Calculated properties

AlAu2Mg (space group P4/mmm); DFT-r2SCAN; cell parameter a: 3.170 Å; c-axis lattice parameter: 6.682 Å; mass density: 11.01 g/cm^3; average nearest-neighbour interatomic distance: 2.758 Å
AlCaSiN3 (space group P21); DFT-PBEsol; static dielectric constant: 11.2
Li4BaP2 (space group R-3m); PET-OMAD-S (machine-learned potential); G_VRH: 30.41 GPa; Hill-averaged Young's modulus: 72.60 GPa; stiffness matrix element C11: 87.01 GPa; stiffness matrix element C12: 18.89 GPa; stiffness matrix element C13: 12.93 GPa; stiffness matrix element C33: 92.17 GPa
Cs3Rb2LiSb2 (space group R-3m); SevenNet-0+D3(BJ) (machine-learned potential); B_0: 9 GPa
Po3Se2S4 (space group P1); rVV10; G_VRH: 16.94 GPa; Hill-averaged Young's modulus: 43.19 GPa; highest zone-center phonon frequency of the computed cell: 365.5 cm^-1; E_mix (ref. PoSe2 and PoS2, both C2/m): 6.004 meV/atom; Poisson's ratio (Hill): 0.275; polycrystalline longitudinal elastic wave velocity v_l: 3.014 km s⁻¹
Ga2Pt3Sr (space group P6/mmm); DFT (LDA); D(E) averaged from about 0.2 eV below to about 0.2 eV above E_F: 0.251 states/eV per atom
Zn3AgKS2O2 (space group Cm); SevenNet-0 (machine-learned potential); G_VRH: 16.08 GPa; Hill-averaged Young's modulus: 43.83 GPa; highest zone-center phonon frequency of the computed cell: 492.0 cm^-1; Poisson's ratio (Hill): 0.363; polycrystalline longitudinal elastic wave velocity v_l: 4.017 km s⁻¹; transverse elastic wave velocity in the polycrystal: 1.865 km s⁻¹
SnSr6GeNF (space group F-43m); DFT-HSE06; V/N: 27.7 A^3/atom